- tetragonal C2 Hf4 N3 W1 [#107]: SevenNet-l3i5 (machine-learned potential) single-crystal elastic constant C11 444.1 GPa, single-crystal elastic constant C12 260.9 GPa, single-crystal elastic constant C13 169.2 GPa, single-crystal elastic constant C33 30.60 GPa, single-crystal elastic constant C44 24.62 GPa
- rhombohedral Ge1 Sc2 Se2 Te2 [#166]: PET-OMAD-S (machine-learned potential) single-crystal elastic constant C11 41.30 GPa, single-crystal elastic constant C12 26.44 GPa, single-crystal elastic constant C13 5.49 GPa, single-crystal elastic constant C33 20.92 GPa, single-crystal elastic constant C44 -0.22 GPa
- hexagonal Co1 Sn1 Zn2 [#194]: SevenNet-l3i5 (machine-learned potential) single-crystal elastic constant C11 112.5 GPa, single-crystal elastic constant C12 140.6 GPa, single-crystal elastic constant C13 79.07 GPa, single-crystal elastic constant C33 173.7 GPa, single-crystal elastic constant C44 11.66 GPa
- tetragonal Mg1 Pd6 Ta1 [#123]: EAM (force field) single-crystal elastic constant C11 127.9 GPa, single-crystal elastic constant C12 138.7 GPa, single-crystal elastic constant C13 125.6 GPa, single-crystal elastic constant C33 143.9 GPa, single-crystal elastic constant C44 49.44 GPa
- rhombohedral F6 In1 Ir1 [#166]: DFT-PBEsol single-crystal elastic constant C11 3.77 GPa, single-crystal elastic constant C12 1.43 GPa, single-crystal elastic constant C13 4.92 GPa, single-crystal elastic constant C33 161.8 GPa, single-crystal elastic constant C44 2.22 GPa
- rhombohedral Co1 Mo2 W1 [#166]: PET-OMat-S (machine-learned potential) single-crystal elastic constant C11 234.7 GPa, single-crystal elastic constant C12 348.8 GPa, single-crystal elastic constant C13 154.9 GPa, single-crystal elastic constant C33 374.0 GPa, single-crystal elastic constant C44 -79.97 GPa
- rhombohedral Nb1 O3 Rb1 [#160]: hybrid DFT (HSE06) (remark: doubtful: the cell is unstable against strain in DFT) single-crystal elastic constant C11 190.3 GPa, single-crystal elastic constant C12 57.73 GPa, single-crystal elastic constant C13 24.47 GPa, single-crystal elastic constant C33 193.2 GPa, single-crystal elastic constant C44 18.45 GPa
- Na2Hg2CaBi2 [R-3m]: PET-MAD-S 1.6 (machine-learned potential) single-crystal elastic constant C11 31.75 GPa, single-crystal elastic constant C12 35.69 GPa, single-crystal elastic constant C13 23.19 GPa, single-crystal elastic constant C33 34.11 GPa, single-crystal elastic constant C44 7.51 GPa
- tetragonal Al2 Cu1 [#139]: HISS (remark: doubtful: differences from other cells or methods may come from unequal k-meshes, smearings or other settings) single-crystal elastic constant C11 145.9 GPa, single-crystal elastic constant C12 97.84 GPa, single-crystal elastic constant C13 69.86 GPa, single-crystal elastic constant C33 162.3 GPa, single-crystal elastic constant C44 5.88 GPa
- Fe3Co4Ge2 [P-3m1]: SevenNet-l3i5 (machine-learned potential) single-crystal elastic constant C11 264.7 GPa, single-crystal elastic constant C12 143.2 GPa, single-crystal elastic constant C13 88.19 GPa, single-crystal elastic constant C33 291.6 GPa, single-crystal elastic constant C44 28.11 GPa
- Rh2CuAl4 [I4/mmm]: PET-OMat-S (machine-learned potential) (remark: doubtful: the cell is unstable against strain in DFT) single-crystal elastic constant C11 109.5 GPa, single-crystal elastic constant C12 173.9 GPa, single-crystal elastic constant C13 73.23 GPa, single-crystal elastic constant C33 235.3 GPa, single-crystal elastic constant C44 75.12 GPa
- zincblende PbTe: DFT-PBEsol (remark: doubtful: the cell is unstable against strain in DFT) single-crystal elastic constant C11 28.83 GPa, single-crystal elastic constant C12 26.94 GPa, single-crystal elastic constant C44 -7.20 GPa
- tetragonal As1 C1 Cl1 [#107]: rVV10 single-crystal elastic constant C11 5.52 GPa, single-crystal elastic constant C12 7.51 GPa, single-crystal elastic constant C13 2.29 GPa, single-crystal elastic constant C33 17.91 GPa, single-crystal elastic constant C44 -2.11 GPa
- rhombohedral Au4 Sb2 Sr1 [#166]: PET-MAD-S 1.6 (machine-learned potential) single-crystal elastic constant C11 102.3 GPa, single-crystal elastic constant C12 90.92 GPa, single-crystal elastic constant C13 48.68 GPa, single-crystal elastic constant C33 63.00 GPa, single-crystal elastic constant C44 2.87 GPa
- CaCuF6 [R-3]: SevenNet-0 (machine-learned potential) single-crystal elastic constant C11 20.23 GPa, single-crystal elastic constant C12 -3.04 GPa, single-crystal elastic constant C13 15.38 GPa, single-crystal elastic constant C33 40.63 GPa, single-crystal elastic constant C44 18.50 GPa
- CrTe2F [R-3m]: PET-OMat-S (machine-learned potential) single-crystal elastic constant C11 18.72 GPa, single-crystal elastic constant C12 52.75 GPa, single-crystal elastic constant C13 28.34 GPa, single-crystal elastic constant C33 128.2 GPa, single-crystal elastic constant C44 1.27 GPa